Simulation summary

crystal  symmetry  method  result
Hf3NiIr2ZnAl2  Amm2  r2SCAN  Vzz(Ir) 38.7 ×10²¹ V/m²; asymmetry parameter η of the Ir EFG tensor 0.10
GePd2Pt8  C2/m  r2SCAN  asymmetry parameter η of the Pd EFG tensor 0.18
CsGdO2  R-3m  r2SCAN with spin–orbit coupling  MAE/V 0.063 MJ/m³; magnetocrystalline anisotropy (MCA) 0.030 meV per magnetic atom
Al5Mn3  Cmmm  r2SCAN with spin–orbit coupling  MAE/V 0.031 MJ/m³; magnetocrystalline anisotropy (MCA) 0.0073 meV per magnetic atom